Ir_Mo in Mo3Si(110) (Si-terminated, site depth 4.1 Å) was studied in r2SCAN+rVV10 on rescaled rev-vdW-DF2 geometries (remark: the same calculation in rev-vdW-DF2 missed its lab check on pure metals), where its E_sub (Ir replacing Mo, solid Ir and Mo as references) equals 0.74 eV. Within r2SCAN+rVV10, the band of the bend of NH bonded to two Si (5 modes per cell) at the reacting site before the step N-H* + HfCl4 → N-HfCl3* + HCl on β-Si3N4(10-10) with NH2 and NH coverages of 4.5 and 4.5 nm⁻² (cell area 1.3 nm²) (remark: such values missed their lab check in r2SCAN+rVV10) is found to have an intensity-weighted band centre (harmonic) of 1168 cm-1 and a harmonic frequency with H replaced by D of 973 cm-1. Within HSE06-D3(BJ)//r2SCAN+rVV10, the ligand transfer F* + TiCl4 → Cl* + TiFCl3, which hands Cl to a top In atom (originally bonded to 6 F; already with 1 Cl in place of as many F) on (01-12) InF3 surface (1.17 nm² surface cell) (remark: not checked against measurements) is found to have a reactant adsorption energy before reaction (negative means binding) of -1.68 eV and an E_rxn, isolated reactants to isolated products of -0.23 eV. Within LDA on r2SCAN+rVV10 geometries, an unsupported (110) nanosheet of 9 cation layers taken from cubic rock-salt GaN (Fm-3m) (unpassivated) (remark: not checked against measurements; unsure, as the film's gap is nearly or fully closed in r2SCAN+rVV10; it may have no barrier to the lower form; only metastable) is found to have a surface energy γ (mean of both faces) of 2.12 J m-2, an energy relative to bulk wurtzite (P63mc) of 1241.7 meV per cation and an abs(E_vac(top face) − E_vac(bottom face)) of 0.01 eV.